Relaxed structures from a DFT study of a regular Hf-O bond near the interface of HfO2 on Si(001)

They can include metastable forms and reference structures, such as a clean host or a free molecule. Learned potentials proposed many of the starting structures, and made any amorphous part.

A reaction's end (H7Hf39NO90Si104), relaxed in r2SCAN:
241
Lattice="10.8885 0 0 0 10.8885 0 -0.3885 -0.5417 31.6355" pbc="T T T"
O 1.312 9.343 0.154
O 1.186 4.146 0.264
Si 7.634 8.372 0.387
Si 0.149 10.479 0.404
Si 5.349 10.696 0.423
Si 2.396 3.068 0.543
Si 10.863 5.186 0.648
Si 7.431 3.175 0.726
Si 5.817 4.971 0.722
Si 2.377 8.213 0.678
Si 1.224 1.312 1.673
Si 9.313 9.476 1.689
Si 6.522 1.33 1.827
Si 9.292 4.021 1.912
Si 3.961 4.106 1.923
Si 6.683 6.79 1.893
Si 3.913 9.493 1.869
Si 1.128 6.744 1.963
Si 7.998 -0.022 3.099
Si 10.712 2.6 3.134
Si 2.539 0.012 3.163
Si 5.268 8.121 3.219
Si 10.614 8.149 3.191
Si 5.204 2.653 3.269
Si 2.573 5.441 3.265
Si 8.04 5.465 3.284
Si 9.338 1.303 4.528
Si 1.174 4.014 4.518
Si 1.14 9.523 4.504
Si 6.649 9.515 4.514
Si 3.859 1.313 4.612
Si 6.612 4.06 4.558
Si 3.896 6.805 4.612
Si 9.367 6.802 4.641
Si 5.273 -0.042 5.903
Si 10.682 -0.038 5.907
Si 2.509 2.692 5.935
Si 7.987 2.688 5.89
Si 5.252 5.415 5.935
Si 10.741 5.399 5.913
Si 2.499 8.171 5.901
Si 7.969 8.166 5.928
Si 9.347 4.054 7.248
Si 1.142 1.333 7.271
Si 6.62 1.333 7.269
Si 3.882 4.054 7.292
Si 1.183 6.778 7.285
Si 6.612 6.796 7.271
Si 3.887 9.504 7.253
Si 9.332 9.505 7.295
Si 2.53 -0.019 8.599
Si 5.258 2.692 8.638
Si 10.688 2.704 8.625
Si 7.991 5.429 8.594
Si 5.228 8.136 8.618
Si 10.69 8.132 8.64
Si 7.968 -0.023 8.65
Si 2.533 5.42 8.656
Si 3.862 1.333 9.982
Si 9.336 1.358 9.989
Si 1.148 4.058 10.006
Si 6.641 4.083 9.961
Si 3.912 6.769 10.007
Si 9.328 6.763 9.997
Si 1.189 9.508 9.964
Si 6.569 9.5 9.987
Si 10.73 0.003 11.31
Si 7.999 2.751 11.335
Si 2.536 8.141 11.325
Si 7.908 8.097 11.32
Si 5.208 -0.018 11.35
Si 2.516 2.697 11.358
Si 5.28 5.397 11.355
Si 10.683 5.413 11.381
Si 9.305 9.511 12.542
Si 6.556 1.44 12.62
Si 3.915 4.029 12.704
Si 1.206 6.773 12.689
Si 3.864 9.478 12.724
Si 1.162 1.355 12.751
Si 9.336 4.069 12.792
Si 6.609 6.729 12.771
Si 7.97 0.064 13.804
Si 10.627 8.152 13.894
Si 2.513 -0.034 14.089
Si 5.258 2.717 14.133
Si 2.622 5.427 14.055
Si 5.211 8.101 14.085
Si -0.14 2.744 14.171
Si 7.924 5.346 14.201
Si 6.674 9.589 15.136
Si 9.184 1.377 15.31
Si 1.023 9.503 15.307
Si 9.414 6.767 15.357
Si 3.95 1.221 15.472
Si 1.339 4.098 15.516
Si 3.898 6.766 15.56
Si 6.46 4.116 15.663
Si 8.107 8.351 16.422
Si 10.282 -0.237 16.539
Si 1.914 7.735 16.483
Si 5.542 -0.032 16.736
Si 0.288 5.908 16.658
Si 7.592 2.355 16.765
Si 2.945 2.814 16.837
O 9.171 9.498 17.191
O 6.589 1.125 17.307
Si 4.866 5.228 17.277
O 7.002 7.672 17.361
O 4.214 3.66 17.529
H 2.384 5.552 17.601
H 2.128 8.223 17.876
O 10.61 0.406 18.025
H 8.315 2.861 17.964
O 5.014 9.885 17.977
O 2.288 2.189 18.192
O 0.003 5.474 18.203
N 3.168 5.736 18.221
H 3.148 6.728 18.465
O 5.767 5.736 18.579
H 2.915 5.194 19.07
Hf 6.013 8.001 19.059
Hf 9.272 10.211 19.309
O 7.749 8.98 19.446
Hf 1.015 1.372 19.473
O 3.93 7.906 19.633
O 1.695 10.267 19.572
Hf 3.704 10.002 19.717
O 10.624 2.847 19.801
O 8.13 0.887 19.877
O 8.612 6.161 19.872
O 4.396 1.041 19.952
Hf 10.15 4.867 19.951
O 6.034 2.997 20.098
Hf 4.026 3.088 20.298
O 10.15 8.728 20.324
Hf 6.85 4.956 20.447
O 2.504 4.441 20.499
O 5.518 9.706 20.648
O 8.545 3.785 20.652
O 10.506 0.365 20.799
Hf 6.319 0.838 20.797
O 6.542 7.121 20.774
O 2.137 1.914 21.09
O 4.83 5.051 21.094
Hf 8.416 7.836 21.188
Hf 3.411 6.656 21.263
Hf 9.244 2.018 21.376
O 0.385 5.283 21.532
Hf 0.894 9.575 21.496
O 1.569 7.641 21.619
O 2.991 10.056 21.657
O 7.638 9.937 21.92
O 7.358 1.924 22.194
O 4.112 2.838 22.305
Hf 1.669 3.784 22.294
O 9.176 6.345 22.44
O 4.467 7.692 22.416
O 6.935 4.949 22.507
O -0.199 2.819 22.574
O 5.284 0.453 22.677
Hf 3.225 0.843 22.784
Hf 5.757 9.156 22.805
O 10.225 8.734 22.87
O 3.065 5.409 22.96
Hf 0.195 6.757 23.02
O 1.111 -0.248 23.279
Hf 5.072 4.505 23.266
O 7.465 7.977 23.258
O 9.257 0.77 23.428
O 2.064 2.255 23.697
Hf 8.672 9.756 23.741
Hf 7.869 6.013 24.032
Hf 0.238 1.47 24.113
Hf 6.834 1.484 24.107
O 0.886 5.03 24.071
O 6.097 3.26 24.429
O 1.678 7.713 24.373
O 3.33 -0.263 24.526
O 5.754 5.999 24.53
O 6.719 10.352 24.469
O 5.009 8.606 24.79
O 9.97 6.659 24.859
Hf 2.649 5.967 24.981
O 3.716 4.219 25.123
O 8.579 4.429 25.227
Hf 1.688 9.561 25.3
O 5.15 1.349 25.594
O 0.281 2.856 25.561
O 8.908 9.619 25.726
O 0.753 0.391 25.816
O 8.034 1.506 25.785
Hf 10.543 4.8 25.787
O 7.68 7.052 25.854
Hf 4.812 10.286 25.931
Hf 5.703 7.259 26.118
Hf 4.397 2.974 26.466
O 3.687 6.832 26.504
O 1.441 5.646 26.571
Hf 9.438 7.769 26.593
Hf 7.812 3.289 26.845
O 0.384 8.695 26.757
O 3.083 9.489 26.814
O 5.954 4.187 26.918
O 6.263 9.207 27.078
Hf 8.036 -0.137 27.329
Hf 0.497 1.823 27.384
O 2.524 2.692 27.374
O 9.789 3.378 27.367
O 9.918 5.989 27.524
O 9.843 0.496 27.885
O 4.516 0.339 27.955
O 7.107 1.698 28.023
Hf 2.364 6.678 28.143
O 6.148 6.735 28.126
O 8.925 8.898 28.233
O 1.455 0.223 28.571
O 7.849 4.322 28.749
O 3.697 5.29 28.691
Hf -0.046 9.721 28.716
O 4.755 2.952 28.79
Hf 3.147 9.941 28.842
Hf 5.884 4.894 28.896
Hf 10.102 4.625 29.032
O 1.665 8.472 29.029
O 0.543 2.982 29.107
O 6.959 -0.44 29.218
Hf 2.516 3.632 29.181
O 1.22 5.378 29.201
O 4.39 8.427 29.237
Hf 6.376 8.482 29.197
Hf 5.666 1.17 29.303
O 7.497 7.347 30.497
O 10.205 10.256 30.524
O 4.417 -0.053 30.637
O 2.783 2.423 30.751
O 5.363 4.873 30.804
H 7.246 2.302 30.876
O 9.769 5.129 30.917
H 2.643 6.992 31.16
O 6.08 9.006 31.571

A reaction's end (H7Hf39NO90Si104), relaxed in r2SCAN:
241
Lattice="10.8885 0 0 0 10.8885 0 -0.3885 -0.5417 31.6355" pbc="T T T"
O 1.329 9.364 0.161
O 1.189 4.162 0.273
Si 7.644 8.391 0.394
Si 0.154 10.489 0.403
Si 5.366 10.718 0.426
Si 2.397 3.082 0.547
Si 10.861 5.2 0.645
Si 7.442 3.191 0.732
Si 5.824 4.984 0.725
Si 2.391 8.23 0.683
Si 1.225 1.327 1.675
Si 9.324 9.492 1.699
Si 6.532 1.351 1.838
Si 9.298 4.04 1.921
Si 3.968 4.12 1.924
Si 6.689 6.807 1.895
Si 3.926 9.514 1.871
Si 1.132 6.762 1.96
Si 8.009 -0.001 3.106
Si 10.72 2.619 3.141
Si 2.547 0.031 3.165
Si 5.277 8.141 3.223
Si 10.625 8.167 3.197
Si 5.213 2.674 3.275
Si 2.579 5.46 3.264
Si 8.046 5.487 3.289
Si 9.347 1.323 4.535
Si 1.183 4.036 4.522
Si 1.151 9.543 4.509
Si 6.659 9.536 4.52
Si 3.866 1.335 4.617
Si 6.62 4.082 4.564
Si 3.902 6.826 4.614
Si 9.375 6.824 4.646
Si 5.283 -0.019 5.908
Si 10.693 -0.016 5.912
Si 2.518 2.716 5.942
Si 7.997 2.711 5.896
Si 5.261 5.438 5.939
Si 10.75 5.422 5.918
Si 2.509 8.193 5.907
Si 7.98 8.19 5.935
Si 1.153 1.355 7.276
Si 6.63 1.357 7.275
Si 3.892 4.08 7.299
Si 9.357 4.078 7.254
Si 1.192 6.802 7.292
Si 6.622 6.82 7.276
Si 3.896 9.527 7.258
Si 9.343 9.529 7.302
Si 2.541 0.005 8.607
Si 5.267 2.716 8.644
Si 10.7 2.729 8.629
Si 8.002 5.455 8.599
Si 5.239 8.162 8.622
Si 10.701 8.158 8.649
Si 7.98 0.003 8.657
Si 2.547 5.45 8.666
Si 3.874 1.356 9.993
Si 9.348 1.385 9.995
Si 1.165 4.08 10.009
Si 6.646 4.114 9.964
Si 3.921 6.807 10.02
Si 9.339 6.788 10.005
Si 1.2 9.533 9.974
Si 6.58 9.525 9.991
Si 10.745 0.032 11.318
Si 8.005 2.782 11.332
Si 7.917 8.125 11.326
Si 2.552 8.182 11.348
Si 5.219 0 11.36
Si 2.53 2.721 11.368
Si 5.289 5.431 11.362
Si 10.706 5.439 11.382
Si 9.316 9.539 12.542
Si 6.57 1.462 12.617
Si 3.923 4.066 12.711
Si 1.226 6.797 12.699
Si 1.178 1.38 12.764
Si 9.352 4.094 12.777
Si 6.605 6.77 12.783
Si 3.874 9.523 12.763
Si 7.979 0.086 13.805
Si 10.645 8.182 13.886
Si 2.538 0.03 14.14
Si 5.255 2.73 14.122
Si 2.631 5.444 14.083
Si 5.21 8.131 14.125
Si -0.138 2.77 14.162
Si 7.975 5.409 14.175
Si 6.67 9.638 15.148
Si 9.227 1.37 15.304
Si 1.063 9.497 15.303
Si 9.438 6.818 15.365
Si 1.303 4.129 15.521
Si 3.95 1.33 15.552
Si 6.584 4.068 15.586
Si 3.905 6.771 15.611
Si 8.102 8.385 16.422
Si 10.325 -0.242 16.541
Si 1.934 7.732 16.523
Si 0.275 5.906 16.683
Si 5.549 0.026 16.752
Si 7.67 2.347 16.783
Si 2.906 2.973 16.898
Si 5.141 5.239 17.093
O 9.188 9.516 17.182
O 6.623 1.164 17.313
O 6.991 7.68 17.331
O 4.02 4.054 17.528
H 2.195 8.393 17.826
O 10.643 0.421 18.015
H 8.368 2.891 17.975
O 5.027 9.938 17.971
O -0.135 5.398 18.172
O 2.379 2.314 18.303
H 3.053 6.453 18.392
O 5.715 5.785 18.531
H 2.01 5.276 18.933
H 1.588 6.862 18.959
N 2.354 6.213 19.081
Hf 6.017 8.013 19.07
Hf 9.294 10.209 19.304
O 7.78 8.97 19.429
Hf 1.041 1.374 19.5
O 4.005 7.969 19.601
O 1.694 10.262 19.558
Hf 3.704 9.978 19.719
O 10.608 2.813 19.818
O 8.133 0.87 19.88
O 8.576 6.128 19.856
O 4.412 1.026 19.976
O 6.034 3.017 20.031
Hf 10.095 4.825 19.982
Hf 4.023 3.06 20.306
O 10.173 8.704 20.286
Hf 6.835 4.937 20.464
O 2.482 4.296 20.626
O 5.547 9.706 20.627
O 8.523 3.754 20.698
O 10.51 0.345 20.795
Hf 6.318 0.792 20.807
O 6.549 7.124 20.778
O 2.118 1.815 21.143
O 4.809 5.019 21.064
Hf 3.315 6.534 21.14
Hf 8.428 7.837 21.185
Hf 9.232 1.973 21.401
O 0.378 5.268 21.518
Hf 0.892 9.553 21.497
O 1.535 7.627 21.629
O 2.985 10.025 21.657
O 7.638 9.9 21.903
O 7.333 1.899 22.202
O 4.155 2.778 22.318
O 4.42 7.651 22.301
Hf 1.644 3.743 22.36
O 9.152 6.304 22.419
O 6.904 4.921 22.506
O -0.217 2.788 22.598
O 5.28 0.384 22.684
Hf 3.234 0.806 22.784
O 10.167 8.694 22.826
Hf 5.704 9.048 22.755
O 3.058 5.393 22.953
Hf 0.17 6.739 23.007
O 1.08 -0.315 23.306
Hf 5.042 4.486 23.263
O 7.444 7.945 23.256
O 9.256 0.73 23.4
O 2.062 2.197 23.725
Hf 8.629 9.731 23.737
Hf 7.851 5.991 24.024
Hf 0.225 1.419 24.123
Hf 6.783 1.461 24.106
O 0.87 5.01 24.066
O 1.644 7.692 24.372
O 3.308 -0.312 24.524
O 6.078 3.253 24.458
O 5.738 5.976 24.525
O 6.711 10.333 24.503
O 9.948 6.636 24.848
O 4.989 8.563 24.762
Hf 2.635 5.962 24.963
O 3.687 4.199 25.108
O 8.566 4.409 25.213
Hf 1.673 9.533 25.299
O 5.102 1.325 25.56
O 0.261 2.827 25.556
O 8.921 9.595 25.719
O 0.741 0.361 25.831
O 8.023 1.495 25.759
Hf 10.526 4.773 25.779
O 7.664 7.026 25.852
Hf 4.811 10.253 25.9
Hf 5.687 7.232 26.115
Hf 4.378 2.959 26.447
O 3.67 6.804 26.5
O 1.422 5.624 26.552
Hf 9.425 7.746 26.587
Hf 7.785 3.278 26.821
O 0.379 8.655 26.773
O 3.084 9.449 26.812
O 5.925 4.181 26.913
O 6.25 9.179 27.064
Hf 8.023 -0.15 27.3
Hf 0.479 1.804 27.384
O 2.505 2.68 27.367
O 9.763 3.353 27.359
O 9.9 5.961 27.514
O 4.503 0.326 27.932
O 9.825 0.473 27.881
O 7.082 1.687 27.986
Hf 2.322 6.654 28.124
O 6.131 6.723 28.129
O 8.905 8.873 28.227
O 1.442 0.202 28.569
O 7.826 4.307 28.739
O 3.668 5.285 28.698
Hf -0.059 9.701 28.711
O 4.734 2.943 28.786
Hf 3.142 9.916 28.819
Hf 5.86 4.881 28.89
Hf 10.071 4.6 29.024
O 1.663 8.45 29.031
O 0.521 2.962 29.107
O 6.958 -0.442 29.192
Hf 2.496 3.62 29.173
O 1.189 5.358 29.188
Hf 6.396 8.476 29.186
Hf 5.647 1.157 29.277
O 4.418 8.456 29.272
O 7.51 7.361 30.509
O 10.197 10.242 30.523
O 4.436 -0.023 30.648
O 2.773 2.428 30.753
O 5.363 4.876 30.805
H 7.264 2.313 30.886
O 9.758 5.12 30.913
H 2.655 7.005 31.168
O 6.102 9.032 31.589

A reaction's end (H7Hf39NO90Si104), relaxed in r2SCAN:
241
Lattice="10.8885 0 0 0 10.8885 0 -0.3885 -0.5417 31.6355" pbc="T T T"
O 1.312 9.327 0.155
O 1.185 4.13 0.277
Si 7.631 8.369 0.377
Si 0.156 10.47 0.396
Si 5.351 10.7 0.422
Si 2.406 3.062 0.534
Si 7.439 3.168 0.725
Si 5.823 4.963 0.72
Si 10.869 5.178 0.657
Si 2.384 8.203 0.674
Si 1.234 1.3 1.667
Si 9.319 9.465 1.682
Si 6.531 1.325 1.831
Si 9.297 4.011 1.916
Si 3.97 4.093 1.922
Si 6.691 6.782 1.891
Si 3.919 9.485 1.864
Si 1.141 6.734 1.967
Si 8.006 -0.034 3.097
Si 10.72 2.585 3.131
Si 2.542 -0.003 3.161
Si 5.272 8.11 3.214
Si 10.619 8.138 3.188
Si 5.211 2.642 3.272
Si 2.583 5.427 3.267
Si 8.043 5.454 3.285
Si 9.347 1.288 4.527
Si 1.183 3.997 4.515
Si 1.147 9.508 4.506
Si 6.656 9.501 4.509
Si 3.866 1.294 4.608
Si 6.618 4.048 4.563
Si 3.906 6.792 4.613
Si 9.375 6.787 4.64
Si 5.28 -0.061 5.899
Si 10.688 -0.054 5.91
Si 2.515 2.67 5.93
Si 7.994 2.672 5.891
Si 5.259 5.401 5.941
Si 10.748 5.379 5.91
Si 2.506 8.152 5.905
Si 7.975 8.151 5.924
Si 1.15 1.315 7.273
Si 6.625 1.312 7.266
Si 3.886 4.03 7.286
Si 9.357 4.035 7.25
Si 1.19 6.753 7.286
Si 6.625 6.781 7.275
Si 3.898 9.484 7.255
Si 9.336 9.484 7.294
Si 2.54 -0.039 8.598
Si 7.968 -0.048 8.648
Si 5.266 2.675 8.633
Si 10.693 2.682 8.631
Si 8.01 5.417 8.597
Si 5.237 8.115 8.625
Si 10.694 8.107 8.637
Si 2.532 5.381 8.657
Si 3.868 1.321 9.979
Si 9.339 1.326 9.986
Si 1.144 4.031 10.027
Si 6.659 4.065 9.951
Si 3.921 6.724 9.993
Si 9.346 6.741 10.016
Si 1.199 9.477 9.953
Si 6.582 9.475 9.999
Si 5.21 -0.031 11.342
Si 10.73 -0.039 11.297
Si 8.015 2.737 11.327
Si 5.301 5.37 11.349
Si 2.533 8.082 11.297
Si 7.928 8.074 11.342
Si 2.513 2.663 11.371
Si 10.692 5.393 11.423
Si 6.569 1.434 12.603
Si 9.336 9.477 12.572
Si 1.139 1.307 12.745
Si 3.915 4.022 12.691
Si 1.226 6.758 12.733
Si 3.854 9.429 12.663
Si 9.329 4.038 12.825
Si 6.613 6.707 12.783
Si 8.001 0.074 13.777
Si 2.446 -0.175 14.023
Si 10.633 8.105 13.966
Si 5.215 2.665 14.105
Si 2.693 5.435 14.088
Si 5.225 8.124 14.055
Si -0.115 2.722 14.189
Si 7.915 5.332 14.246
Si 6.751 9.556 15.086
Si 3.952 1.027 15.303
Si 9.21 1.335 15.322
Si 9.46 6.68 15.439
Si 1.048 9.411 15.419
Si 1.445 4.039 15.499
Si 3.974 6.83 15.593
Si 6.427 4.022 15.674
Si 8.13 8.317 16.421
Si 1.984 7.632 16.61
Si 10.271 10.6 16.592
Si 5.536 -0.127 16.664
Si 2.832 2.433 16.714
Si 0.399 5.804 16.706
Si 7.59 2.298 16.773
Si 5.134 5.441 17.233
O 9.148 9.456 17.2
O 6.458 1.147 17.271
O 6.896 7.803 17.292
H 4.923 2.178 17.681
H 2.849 4.745 17.743
O 1.774 1.901 17.789
O 4.136 2.742 17.785
O 4.951 9.895 17.937
H 8.268 2.792 17.996
H 2.185 8.038 18.023
O 10.472 0.375 18.078
N 3.688 5.049 18.233
O 0.064 5.402 18.235
O 6.002 5.889 18.566
H 3.421 5.966 18.599
Hf 6.005 8.051 19.09
O 7.741 8.958 19.433
Hf 9.192 10.247 19.369
Hf 0.924 1.371 19.478
O 3.921 7.91 19.61
O 1.657 10.28 19.574
Hf 3.677 10.051 19.716
O 10.534 2.852 19.791
O 8.04 0.935 19.894
O 8.63 6.2 19.881
O 4.299 1.121 19.959
O 5.997 3.097 20.023
Hf 10.138 4.88 19.978
Hf 3.968 3.341 20.112
O 10.141 8.76 20.318
Hf 6.872 5.037 20.482
O 2.455 4.635 20.565
O 5.511 9.793 20.61
O 8.514 3.829 20.685
O 10.451 0.39 20.827
Hf 6.21 1.012 20.781
O 6.549 7.192 20.836
O 2.097 2.066 20.973
O 4.829 5.138 21.046
Hf 3.348 6.682 21.217
Hf 8.437 7.876 21.236
Hf 9.201 2.054 21.4
Hf 0.858 9.585 21.496
O 0.324 5.297 21.578
O 1.524 7.664 21.62
O 2.948 10.118 21.647
O 7.698 9.886 21.887
O 7.306 2.008 22.199
O 4.071 2.932 22.214
Hf 1.676 3.841 22.299
O 4.424 7.753 22.376
O 6.898 4.966 22.53
O 9.134 6.348 22.47
O 5.276 0.51 22.649
O -0.214 2.842 22.566
Hf 3.249 0.928 22.703
Hf 5.758 9.155 22.753
O 10.171 8.726 22.852
O 3.065 5.475 22.972
Hf 0.162 6.774 23.039
Hf 5.023 4.535 23.24
O 1.03 -0.262 23.3
O 7.446 7.998 23.313
O 9.201 0.828 23.436
O 2.051 2.261 23.651
Hf 8.651 9.789 23.747
Hf 0.22 1.5 24.098
Hf 6.833 1.524 24.12
O 0.887 5.061 24.087
Hf 7.836 6.027 24.058
O 5.996 3.271 24.434
O 1.65 7.749 24.369
O 6.709 10.392 24.412
O 3.318 -0.198 24.475
O 5.725 6.021 24.539
O 5.003 8.636 24.762
O 9.955 6.676 24.876
Hf 2.641 6.02 24.982
O 3.674 4.254 25.111
O 8.567 4.437 25.242
Hf 1.674 9.616 25.256
O 0.276 2.885 25.548
O 5.177 1.356 25.616
O 8.871 9.639 25.734
O 0.748 0.434 25.811
O 8.019 1.537 25.804
Hf 10.54 4.828 25.794
O 7.668 7.054 25.886
Hf 4.787 10.307 25.896
Hf 5.692 7.297 26.108
Hf 4.417 3.015 26.42
O 3.681 6.875 26.511
O 1.437 5.682 26.58
Hf 9.428 7.795 26.599
O 0.36 8.748 26.737
O 3.067 9.534 26.784
Hf 7.828 3.311 26.884
O 5.969 4.207 26.918
O 6.244 9.237 27.064
Hf 8.026 -0.112 27.343
Hf 0.507 1.852 27.373
O 2.538 2.714 27.354
O 9.809 3.411 27.377
O 9.923 6.019 27.54
O 9.842 0.526 27.88
O 4.513 0.354 27.954
O 7.12 1.725 28.056
Hf 2.369 6.699 28.149
O 6.131 6.757 28.122
O 8.916 8.926 28.24
O 1.455 0.251 28.567
O 3.707 5.31 28.686
Hf -0.049 9.749 28.694
O 4.756 2.974 28.784
O 7.854 4.348 28.765
Hf 3.14 9.963 28.813
Hf 5.885 4.917 28.895
Hf 10.131 4.652 29.042
O 1.657 8.494 29.01
O 0.565 3.002 29.106
O 6.946 -0.427 29.219
Hf 2.541 3.641 29.165
O 1.236 5.394 29.215
O 4.375 8.446 29.234
Hf 6.361 8.499 29.188
Hf 5.651 1.189 29.3
O 7.48 7.348 30.486
O 10.215 10.259 30.521
O 4.421 -0.036 30.646
O 2.795 2.433 30.745
O 5.359 4.873 30.807
H 7.266 2.293 30.881
O 9.779 5.135 30.931
H 2.648 6.983 31.155
O 6.079 9.007 31.576

A reaction's end (H7Hf39NO90Si104), relaxed in r2SCAN:
241
Lattice="10.8885 0 0 0 10.8885 0 -0.3885 -0.5417 31.6355" pbc="T T T"
O 1.328 9.359 0.155
O 1.191 4.157 0.265
Si 7.64 8.384 0.388
Si 0.155 10.486 0.401
Si 5.358 10.708 0.424
Si 2.4 3.078 0.542
Si 10.865 5.195 0.644
Si 7.44 3.185 0.727
Si 5.823 4.98 0.721
Si 2.388 8.225 0.682
Si 1.228 1.323 1.673
Si 9.322 9.486 1.692
Si 6.529 1.343 1.832
Si 9.299 4.033 1.916
Si 3.967 4.116 1.922
Si 6.689 6.801 1.893
Si 3.923 9.507 1.873
Si 1.132 6.756 1.961
Si 8.008 -0.008 3.103
Si 10.72 2.614 3.138
Si 2.546 0.026 3.166
Si 5.277 8.134 3.223
Si 10.623 8.162 3.194
Si 5.213 2.668 3.272
Si 2.58 5.455 3.265
Si 8.047 5.48 3.286
Si 9.347 1.317 4.533
Si 1.183 4.029 4.522
Si 1.149 9.537 4.508
Si 6.659 9.53 4.519
Si 3.867 1.329 4.617
Si 6.621 4.075 4.562
Si 3.903 6.819 4.615
Si 9.375 6.817 4.645
Si 5.283 -0.026 5.909
Si 10.693 -0.022 5.912
Si 2.519 2.71 5.942
Si 7.997 2.704 5.895
Si 5.262 5.43 5.94
Si 10.751 5.416 5.918
Si 2.51 8.187 5.908
Si 7.981 8.183 5.935
Si 1.154 1.348 7.278
Si 6.631 1.35 7.276
Si 3.893 4.073 7.301
Si 9.358 4.071 7.255
Si 1.192 6.796 7.293
Si 6.624 6.812 7.277
Si 3.898 9.521 7.26
Si 9.343 9.522 7.303
Si 2.542 -0.002 8.609
Si 5.268 2.708 8.647
Si 10.702 2.723 8.632
Si 8.004 5.448 8.602
Si 5.241 8.155 8.625
Si 7.981 -0.004 8.659
Si 2.548 5.444 8.666
Si 10.702 8.151 8.652
Si 3.875 1.348 9.996
Si 9.35 1.377 9.998
Si 1.168 4.074 10.011
Si 6.649 4.106 9.967
Si 3.922 6.799 10.021
Si 9.34 6.78 10.009
Si 1.202 9.527 9.979
Si 6.583 9.517 9.995
Si 10.746 0.026 11.323
Si 8.008 2.774 11.337
Si 7.921 8.118 11.333
Si 5.219 -0.008 11.363
Si 2.531 2.714 11.372
Si 5.29 5.422 11.364
Si 10.711 5.434 11.386
Si 2.554 8.173 11.352
Si 6.572 1.452 12.62
Si 9.326 9.528 12.551
Si 3.925 4.057 12.717
Si 1.229 6.792 12.707
Si 1.18 1.376 12.77
Si 9.358 4.086 12.781
Si 6.603 6.761 12.784
Si 3.874 9.514 12.767
Si 7.981 0.075 13.806
Si 10.657 8.178 13.903
Si 2.531 0.017 14.143
Si 5.258 2.717 14.129
Si 2.634 5.438 14.088
Si 5.204 8.115 14.131
Si -0.13 2.769 14.174
Si 7.979 5.403 14.172
Si 6.674 9.621 15.146
Si 9.229 1.359 15.305
Si 1.087 9.476 15.331
Si 9.449 6.798 15.366
Si 1.313 4.131 15.537
Si 3.947 1.311 15.555
Si 6.593 4.059 15.584
Si 3.896 6.763 15.625
Si 8.117 8.369 16.412
Si 10.334 -0.255 16.533
Si 1.935 7.699 16.583
Si 5.551 0.006 16.75
Si 0.293 5.913 16.699
Si 7.667 2.33 16.782
Si 2.922 2.968 16.898
Si 5.146 5.229 17.083
O 9.193 9.506 17.184
O 6.62 1.146 17.32
O 7.01 7.668 17.335
O 4.076 4.002 17.537
H 2.175 8.397 17.872
O 10.638 0.419 18.013
H 8.36 2.872 17.978
O 5.033 9.908 17.976
O -0.206 5.405 18.16
O 2.388 2.33 18.317
O 5.709 5.787 18.527
N 2.33 6.08 18.618
H 3.25 6.497 18.643
H 2.28 5.155 19.024
Hf 6.019 8.014 19.047
H 1.654 6.694 19.052
Hf 9.284 10.209 19.295
O 7.763 8.975 19.43
Hf 1.029 1.381 19.478
O 3.979 7.932 19.619
O 1.695 10.276 19.559
Hf 3.7 9.984 19.713
O 10.602 2.818 19.812
O 8.124 0.87 19.879
O 8.559 6.135 19.874
O 4.388 1.028 19.958
O 6.014 3.004 20.047
Hf 10.086 4.831 19.965
Hf 3.997 3.074 20.271
O 10.156 8.711 20.294
Hf 6.826 4.944 20.457
O 2.477 4.361 20.579
O 5.527 9.713 20.636
O 8.508 3.752 20.672
O 10.507 0.35 20.788
Hf 6.304 0.825 20.794
O 6.527 7.131 20.77
O 2.11 1.853 21.122
O 4.805 5.037 21.058
Hf 3.368 6.601 21.185
Hf 8.408 7.836 21.181
Hf 9.23 1.982 21.389
O 0.363 5.27 21.513
Hf 0.886 9.564 21.487
O 1.544 7.623 21.585
O 2.982 10.03 21.652
O 7.631 9.907 21.907
O 7.334 1.908 22.196
O 4.118 2.808 22.291
Hf 1.646 3.761 22.328
O 9.151 6.319 22.425
O 4.43 7.659 22.356
O 6.902 4.929 22.5
O -0.219 2.8 22.585
O 5.272 0.42 22.673
Hf 3.221 0.824 22.772
O 10.189 8.708 22.836
Hf 5.726 9.102 22.772
O 3.055 5.406 22.948
Hf 0.172 6.742 22.997
O 1.088 -0.286 23.285
Hf 5.037 4.491 23.253
O 7.445 7.954 23.252
O 9.252 0.742 23.402
O 2.057 2.221 23.711
Hf 8.644 9.737 23.732
Hf 7.85 5.995 24.024
Hf 0.225 1.441 24.113
Hf 6.795 1.466 24.103
O 0.871 5.019 24.059
O 6.054 3.246 24.436
O 1.652 7.704 24.352
O 3.312 -0.291 24.517
O 5.739 5.98 24.522
O 6.706 10.333 24.466
O 9.952 6.643 24.844
O 4.991 8.577 24.768
Hf 2.634 5.97 24.961
O 3.687 4.212 25.104
O 8.563 4.41 25.214
Hf 1.674 9.545 25.289
O 5.123 1.326 25.58
O 0.265 2.839 25.553
O 8.905 9.603 25.716
O 0.741 0.372 25.818
O 8.018 1.495 25.765
Hf 10.528 4.784 25.775
O 7.667 7.034 25.846
Hf 4.8 10.26 25.912
Hf 5.69 7.24 26.109
Hf 4.386 2.969 26.438
O 3.672 6.817 26.493
O 1.424 5.638 26.55
Hf 9.427 7.754 26.582
Hf 7.798 3.277 26.835
O 0.376 8.671 26.754
O 3.075 9.466 26.808
O 5.938 4.18 26.907
O 6.251 9.188 27.063
Hf 8.024 -0.148 27.312
Hf 0.486 1.811 27.378
O 2.514 2.683 27.361
O 9.774 3.363 27.359
O 9.903 5.971 27.512
O 4.506 0.323 27.943
O 9.83 0.481 27.876
O 7.094 1.688 28.003
Hf 2.338 6.663 28.125
O 6.135 6.725 28.122
O 8.912 8.882 28.224
O 1.445 0.209 28.565
O 7.833 4.311 28.741
O 3.68 5.284 28.685
Hf -0.057 9.708 28.708
O 4.742 2.944 28.78
Hf 3.139 9.924 28.828
Hf 5.867 4.883 28.887
Hf 10.087 4.61 29.024
O 1.658 8.456 29.022
O 0.532 2.968 29.101
O 6.954 -0.446 29.199
Hf 2.507 3.62 29.169
O 1.202 5.363 29.185
Hf 6.381 8.474 29.188
Hf 5.651 1.159 29.285
O 4.399 8.436 29.251
O 7.501 7.355 30.5
O 10.203 10.246 30.519
O 4.425 -0.04 30.641
O 2.78 2.427 30.748
O 5.362 4.873 30.8
H 7.256 2.308 30.879
O 9.766 5.124 30.91
H 2.653 7.002 31.165
O 6.09 9.02 31.577
